Formula & Symmetry & Functional & Remark & Result \\
\hline
HgGeSe & Pmn21 & r2SCAN with spin–orbit coupling & The undoped crystal's own electrons and holes change the coefficient by 10 μV/K or more up to 10¹⁹ per cm³ at 600 K and up to 10²⁰ at 900 K, and the second set's often at heavier doping and lower temperature too. Those values, of which some even have their sign reversed, hang on the gap, and on giving electrons and holes the same relaxation time. r2SCAN usually makes a gap too narrow. HSE06 gives these bands a gap of 0.45 eV & undoped Seebeck coefficient with scattering by density of states (300 K) -561 μV/K; undoped Seebeck coefficient with scattering by density of states (600 K) -327 μV/K; undoped Seebeck coefficient with scattering by density of states (900 K) -238 μV/K \\
Pd₃V₂S₈ & P-3m1 & HSE06 with spin–orbit coupling & - & undoped Seebeck coefficient with scattering by density of states (900 K) -583 μV/K \\
ordered Mg₀.₂Cd₀.₈O & I-4 & HSE06 with spin–orbit coupling & - & undoped Seebeck coefficient with scattering by density of states (900 K) -863 μV/K \\
Al₂Te₅ & C2/m & r2SCAN with spin–orbit coupling & The undoped crystal's own electrons and holes change the coefficient by 10 μV/K or more up to 10¹⁸ per cm³ at 900 K, and the second set's often at heavier doping and lower temperature too. Those values hang on the gap, and on giving electrons and holes the same relaxation time. r2SCAN usually makes a gap too narrow. HSE06 gives these bands a gap of 1.38 eV & undoped Seebeck coefficient with scattering by density of states (600 K) -722 μV/K; undoped Seebeck coefficient with scattering by density of states (900 K) -490 μV/K \\
hexagonal trisodium bismuthide & P6₃/mmc & r2SCAN with spin–orbit coupling & The undoped crystal's own electrons and holes change the coefficient by 10 μV/K or more up to 10¹⁹ per cm³ at 300 K, up to 10²⁰ at 600 K and up to 10²⁰ at 900 K, and the second set's often at heavier doping and lower temperature too. Those values, of which some even have their sign reversed, hang on the gap, and on giving electrons and holes the same relaxation time. r2SCAN can close a real gap. HSE06 gives these bands a gap of 0.02 eV & undoped Seebeck coefficient with scattering by density of states (300 K) -81 μV/K; undoped Seebeck coefficient with scattering by density of states (600 K) -57 μV/K; undoped Seebeck coefficient with scattering by density of states (900 K) -50 μV/K \\
titanium diantimonide (TiSb₂) & I4/mcm & HSE06 with spin–orbit coupling & - & undoped Seebeck coefficient with scattering by density of states (300 K) 8 μV/K; undoped Seebeck coefficient with scattering by density of states (600 K) 12 μV/K; undoped Seebeck coefficient with scattering by density of states (900 K) 12 μV/K \\
La₂AgP₂O & C2/m & r2SCAN with spin–orbit coupling & The undoped crystal's own electrons and holes change the coefficient by 10 μV/K or more up to 10¹⁹ per cm³ at 600 K and up to 10²⁰ at 900 K, and the second set's often at heavier doping and lower temperature too. Those values hang on the gap, and on giving electrons and holes the same relaxation time. r2SCAN usually makes a gap too narrow. HSE06 gives these bands a gap of 0.57 eV & undoped Seebeck coefficient with scattering by density of states (300 K) -96 μV/K; undoped Seebeck coefficient with scattering by density of states (600 K) 25 μV/K; undoped Seebeck coefficient with scattering by density of states (900 K) 56 μV/K \\
chalcopyrite cadmium germanium diarsenide & I-42d & HSE06 with spin–orbit coupling & - & undoped Seebeck coefficient with scattering by density of states (300 K) -873 μV/K; undoped Seebeck coefficient with scattering by density of states (600 K) -442 μV/K; undoped Seebeck coefficient with scattering by density of states (900 K) -286 μV/K \\